Computed values

| crystal | system | functional | remark | result |
|---|---|---|---|---|
| amorphous InGaZnO_x (In/Ga/Zn molar ratio 2/3/1) | In atom (bonded to 6 O; 3.88 Å from the defect) at an O vacancy (charge +2; the missing O was bonded to 2 Ga and 1 Zn; nearest metals Zn at 1.6 Å, Ga at 2.4 Å, Ga at 2.7 Å, Zn at 3.5 Å and Ga at 3.5 Å) | r2SCAN | such values missed their lab check, which had only other elements; a learned potential made the glass | ¹¹⁵In nuclear quadrupole coupling constant (C_Q) -228 MHz; asymmetry parameter η of the electric field gradient tensor 0.24 |
| glassy InGaZnO₄ | In atom (bonded to 5 O at 2.00 to 2.38 Å), defect-free, melt-quenched sample 3 | r²SCAN with semicore states | such values missed their lab check, which had only other elements; a learned potential made the glass | ¹¹⁵In nuclear quadrupole coupling constant (C_Q) 242 MHz |
| amorphous InGaZnO_x (In/Ga/Zn molar ratio 2/1/1) | In atom (bonded to 6 O; 3.44 Å from the defect) at interstitial H (charge +1; as a hydroxyl; nearest metals In at 2.4 Å, In at 2.5 Å, Ga at 2.6 Å, In at 2.8 Å and In at 3.0 Å) | LAK on r²SCAN geometries | such values missed their lab check, which had only other elements; a learned potential made the glass | ¹¹⁵In nuclear quadrupole coupling constant (C_Q) 315 MHz |
| amorphous InGaZnO_x (In/Ga/Zn molar ratio 3/2/1) | In atom (bonded to 6 O; 3.70 Å from the defect) at an O vacancy holding one H (charge +1; as H on metal; the missing O was bonded to 2 In and 1 Zn; nearest metals In at 1.9 Å, Zn at 2.3 Å, In at 2.6 Å, Ga at 2.9 Å and Ga at 3.3 Å) | HSE06 on r²SCAN geometries | such values missed their lab check, which had only other elements; a learned potential made the glass; includes a lasting rearrangement of the glass; the sign means little, as η is near 1 | ¹¹⁵In nuclear quadrupole coupling constant (C_Q) -166 MHz |
| amorphous indium-zinc oxide (1:1 In:Zn) | In atom (bonded to 6 O; 2.89 Å from the defect) at interstitial H (charge -1; as a hydroxyl; nearest metals In at 2.6 Å, In at 2.6 Å, Zn at 2.7 Å, In at 2.7 Å and In at 2.9 Å) | LAK on r²SCAN geometries | such values missed their lab check, which had only other elements; a learned potential made the glass; it may ionize in a larger cell; metals trap two of the electrons, and in HSE06 such forms are almost never as stable as charge +1; the sign means little, as η is near 1 | ¹¹⁵In nuclear quadrupole coupling constant (C_Q) 137 MHz |
| amorphous InGaZnO_x (In/Ga/Zn molar ratio 5/1/3) | In atom (bonded to 5 O at 2.02 to 2.28 Å), defect-free, melt-quenched sample 4 | LAK on r²SCAN geometries | such values missed their lab check, which had only other elements; a learned potential made the glass | ¹¹⁵In nuclear quadrupole coupling constant (C_Q) -164 MHz |
| amorphous In-Ga oxide (In:Ga = 3:1) | In atom (bonded to 6 O at 2.13 to 2.22 Å), defect-free, quenched sample 4 | r²SCAN with semicore states | such values missed their lab check, which had only other elements; a learned potential made the glass | ¹¹⁵In nuclear quadrupole coupling constant (C_Q) 73 MHz |
| amorphous InGaZnO_x (In/Ga/Zn molar ratio 2/2/1) | In atom (bonded to 6 O; 3.38 Å from the defect) at interstitial H (charge -1; as a hydroxyl; nearest metals Ga at 2.3 Å, In at 2.6 Å, In at 2.7 Å, Ga at 2.7 Å and In at 2.9 Å) | HSE06 on r²SCAN geometries | such values missed their lab check, which had only other elements; a learned potential made the glass; the structure isn't a minimum in HSE06; metals trap two of the electrons, and in HSE06 such forms are almost never as stable as charge +1 | ¹¹⁵In nuclear quadrupole coupling constant (C_Q) 155 MHz |